First-principles data

We ran DFT-r2SCAN on the (0001) Zr5Pb3S surface (No. 193) (half a plane of Zr2S termination above Zr3Pb3) and found that its workfunction is 3.45 eV.

When the (111) facet of potassium hexafluorohafnate (K2HfF6) (No. 225) (KF3 termination above Hf, from the bulk band edges) is calculated with DFT-HSE06, the E_vac − E_CBM is 0.62 eV.

When H in an interstitial position (H_{i}) in SrSF (No. 64) (at the chemical potential limit most favorable to the defect) is calculated with r2SCAN with HSE06 band edges, the defect formation energy E^f for a mid-gap Fermi level is 1.10 eV.

When the (100) surface of Mg10Ir19B16 (I-43m) (ending in 2 B over 2 B and 2 Ir) is calculated with DFT-r2SCAN, the workfunction is 4.68 eV.

We ran DFT-r2SCAN on a dilute Ba dopant in fcc iridium (No. 225) (remark: it replaces Ir) and found that its enthalpy of dissolution of the solute from its elemental form is 5.58 eV, its solution energy at the solubility limit is 6.67 eV, its volume change is 13.5 Å³ per solute atom and its strongest solute–vacancy binding energy among neighboring sites is 1.88 eV.

When C substituting for N (C_{N}) in Zr2ON2 (No. 1) (Wyckoff position 1a (0.98, 1.0, 0.74)) is calculated with r2SCAN with HSE06 band edges, the number of unpaired electrons (q = +2) is 1, the number of unpaired electrons (q = +1) is 0.00 and the number of unpaired electrons (q = -1) is 0.00.

When N on S's site in kermesite (Sb2OS2) (P-1) (site 2i at 0.49 0.31 0.2) is calculated with r2SCAN+rVV10 with HSE06 band edges (remark: further charges may be stable), the number of unpaired electrons (q = 0) is 1 and the number of unpaired electrons (q = -1) is 0.00.

When the (10-14) surface of LiTaF6 (R-3) (ending in half a plane of F over half a plane of F and LiTaF2, from the bulk band edges) is calculated with DFT-r2SCAN, the E_vac − E_CBM is 3.79 eV.

We ran r2SCAN+rVV10 on the (100) Sr2YGaTe5 surface (No. 36) (Sr2YGaTe5 termination above Sr2YGaTe5, from the bulk band edges) and found that its E_vac − E_CBM is 4.06 eV.

We ran DFT-r2SCAN on the (001) LiBS2O8 surface (No. 7) (half a plane of O termination above O, half a plane of O and S, from the bulk band edges) and found that its ionization potential is 9.97 eV.

When the N-O pair (N_{O}–O_{N}) in sinoite (disilicon dinitride oxide) is calculated with DFT-HSE06 (remark: shallow levels aren't counted), the most positive stable charge state is 1 e and the lowest stable charge state q_min is -2 e.

When Te vacancy in La2O2Te (I4/mmm) is calculated with DFT-HSE06 (remark: further charges may be stable), the transition level ε(+1/+2) measured from the VBM is 1.73 eV, the transition level ε(+1/+2) measured down from the CBM is 1.04 eV, the transition level ε(0/+1) measured from the VBM is 2.27 eV and the transition level ε(0/+1) measured down from the CBM is 0.51 eV.